Crystal  Space group  System  Method  Work function [eV]
P  -  Zn(P) in a sheet, substitution level 1/32  DFT (LDA)  6.00
HfWO4 (010)  Pmn2_1  film thickness 9.8 Å  DFT-PBE  5.09
IrPd2NiGe2 (001)  P-4m2  film thickness 12.9 Å  DFT (LDA)  4.87
Pt3Te2  I4/mmm  2D sheet, 4-layer  rev-vdW-DF2  3.46